First-principles data

With r²SCAN, we obtain for an O atom (bonded to 2 In and 1 Ga at 1.80 to 2.10 Å) in amorphous InGaZnO4 (sample 5, generated by quenching, no defect introduced) (remark: such values missed their lab check; a learned potential made the glass) a quadrupole coupling C_Q of ¹⁷O of 5.18 MHz and a field-gradient asymmetry η of 0.48.